First-principles data

At the DFT-PBEsol level, alpha-Ta2C (space group P-3m1) shows an incompressibility of 272 GPa.
At the DFT (r2SCAN) level, Ba6Mg11F34 (space group P-1) shows an incompressibility of 67 GPa.